Simulation summary

rev-vdW-DF2 run on WTaSTe3 (P3m1, No. 156), at a pressure of 2 GPa finished: density of states within about 0.2 eV of the Fermi level = 0.791 states/eV per atom
LDA run on Bi (P4/nmm, No. 129) (remark: doubtful) finished: density of states within about 0.2 eV of the Fermi level = 0.553 states/eV per atom, mean Fermi velocity = 13.90 10⁵ m/s
WC run on Na3Sb (Pmm2, No. 25), at a pressure of 1 GPa (remark: doubtful) finished: density of states within about 0.2 eV of the Fermi level = 0.217 states/eV per atom, mean Fermi velocity = 6.865 10⁵ m/s
PBE run on Co4HfZrSi4 (C2/m) finished: density of states within about 0.2 eV of the Fermi level = 0.532 states/eV per atom
SCAN run on SnSb2Se2Te2 (R-3m, No. 166), (0001)-plane biaxial strain: +0.8% finished: density of states within about 0.2 eV of the Fermi level = 0.303 states/eV per atom
r²SCAN+rVV10 run on Li2MnCoP2 (P-4m2, No. 115), (001)-plane biaxial strain: -0.5% finished: density of states within about 0.2 eV of the Fermi level = 0.491 states/eV per atom, energy relative to the unstrained cell = 0.436 meV/atom, mean in-plane stress, positive in tension = -1.078 GPa
LDA run on CoNiSi4 (R-3m, No. 166), (0001)-plane biaxial strain: +1% finished: density of states within about 0.2 eV of the Fermi level = 0.187 states/eV per atom, energy relative to the unstrained cell = 3.018 meV/atom, mean in-plane stress, positive in tension = 3.742 GPa
PBE run on L12 Pt3Ga finished: density of states within about 0.2 eV of the Fermi level = 0.633 states/eV per atom, mean Fermi velocity = 3.535 10⁵ m/s
LDA (VWN) run on Fe4N (Pm-3m, No. 221), +1% strain along the [001] axis, no transverse cell relaxation finished: density of states within about 0.2 eV of the Fermi level = 1.139 states/eV per atom, spin polarisation near the Fermi level = -26.59 %, largest spin moment on one atom = 2.823 μB [experiment: unstrained Fe4N (Pm-3m): ordered moment = 3 μB (for Fe, corner site, approximate)]
LDA run on CrAl2B6 (R-3m, No. 166) (remark: doubtful) finished: density of states within about 0.2 eV of the Fermi level = 0.092 states/eV per atom
optB86b-vdW run on AgCu3Ni2Sn2 (Amm2), +3% biaxial strain in the (010) plane finished: density of states within about 0.2 eV of the Fermi level = 0.474 states/eV per atom
r2SCAN run on Ta2WMoC4 (Amm2), +1.5% biaxial strain in the (010) plane finished: density of states within about 0.2 eV of the Fermi level = 0.596 states/eV per atom, mean in-plane stress, positive in tension = 10.55 GPa